Simulation summary

LaGaSi (I41md), pair: Ga Si | a learned potential, in random cells that it relaxed and DFT didn't | E_ord (MLIP energies, cells relaxed with the MLIP and not DFT) 9 meV/atom